Simulation summary

We ran r2SCAN+U+rVV10 on tetragonal scheelite BiVO4 (I41/a) and found that its net magnetization is 0.00 Bohr magnetons per atom.

When O₄Rb₂U (I4/mmm) is calculated with DFT (r2SCAN), the net magnetization is 0.00 Bohr magnetons per atom.

When I₂SSeW₂ (Imm2) is calculated with optB86b-vdW, the net magnetization is 0.00 Bohr magnetons per atom.

We ran DFT (r2SCAN) on CrRu₃Si₃Te (R3) and found that its net magnetization is 0.00 Bohr magnetons per atom.